Computed values

Formula  Space group  System  Functional  Formation energy [eV per atom]
Ga2AlN3  P3m1, #156  P3m1 ordered phase, 33% dissimilar pairs  r2SCAN  -0.97